| formula | symmetry | method | compression modulus [GPa] |
|---|---|---|---|
| ScBN2 | P4/mmm | MACE-MPA-0 (machine-learned potential) | 224 |